Q: What does EAM (force field) give for L12 Pt₃Pd?
A: The polycrystalline longitudinal sound velocity is 4.378 km/s, the isotropic aggregate VS is 1.825 km/s and the Debye temperature from elastic wave velocities is 249.7 K.

Task: estimate the HSE06 result for Mg3NiO4 in Pm-3m (+1.5% uniaxial strain along [110]).
Answer: theoretical VBM–CBM gap 5.04 eV

Task: estimate the Hartree-Fock result for tetragonal Rb₂MnSnS₄ in #121.
Answer: magnetic moment 0.00 μB per atom

Task: estimate the revTPSS result for rhombohedral AgInTe₂ in #160 (remark: doubtful: it includes the strain energy of another functional's geometry).
Answer: energy relative to the I4̄2d phase 53.48 meV atom⁻¹

Task: estimate the PET-OMAD-S (machine-learned potential) result for orthorhombic CuSi₂P₃ in #44 (remark: without LO-TO splitting).
Answer: highest-frequency Γ mode without LO–TO splitting 515 1/cm

Q: What does PBEsol give for rhombohedral NaIBr₂ in #166?
A: The lowest optical phonon frequency at Γ (imaginary shown as negative) is 54.38 1/cm.

Task: estimate the PBEsol result for W3Cr in Fm-3m (remark: doubtful).
Answer: mean magnitude of the group velocity on the Fermi surface 3.934 10⁵ m/s

Task: estimate the mTASK result for monoclinic ordered In₀.₅Ga₀.₅I₃ in #5.
Answer: harmonic mean of the directional hole effective masses 1.204 m_e